Simulation summary

formula	case	method	remark	thermochemical threshold energy at 0 K [eV]
the gas-phase dissociative electron attachment e⁻ + CF3OCF3 → CF3O + CF3⁻	parent molecule: bis(trifluoromethyl) ether	CCSD(T)//ωB97X-D3(BJ)	not checked against measurements	2.82